Simulation summary

- Rb₂Ag₂NpSe₄ (space group C2/m): r²SCAN+rVV10 electron density of states mass 6.4 m_e, effective density of conduction states at 300 K 4.1e+20 per cm³, distance to the next conduction band of its spin 0.01 eV, hole mass 1.1 m_e, hole density of states mass 2.6 m_e, effective density of valence states at 300 K 1.1e+20 per cm³
- Ag₉AlS₆ (space group P1): r²SCAN electron density of states mass 0.14 m_e, effective density of conduction states at 300 K 1.4e+18 per cm³, distance to the next conduction band 2.38 eV, hole mass 1.5 m_e, hole density of states mass 2.4 m_e, effective density of valence states at 300 K 9.5e+19 per cm³